First-principles data

At the LAK on r2SCAN geometries level, a Ga atom (neighbours O at 1.83, 1.85, 1.85 and 1.92 Å; nearest metal Zn at 2.71 Å; 7.12 Å from the defect) at an O vacancy holding one H (charge 0; as H on metal; the missing O was bonded to 2 Ga and 1 Zn; nearest metals Ga at 1.9 Å, Ga at 2.0 Å, Zn at 3.4 Å, Ga at 3.7 Å and Ga at 3.7 Å) in Ga-Zn-O in the amorphous phase (Ga:Zn at. ratio 1:1) (remark: not checked against measurements; a learned potential made the glass; the isotropic part lacks core polarization; this form is never the stable one in HSE06) shows an isotropic ⁶⁹Ga hyperfine coupling of 28.2 MHz, a principal ⁶⁹Ga hyperfine value (smallest in size) of 26.3 MHz, a principal ⁶⁹Ga hyperfine value (middle in size) of 26.7 MHz and a principal ⁶⁹Ga hyperfine value (largest in size) of 31.5 MHz.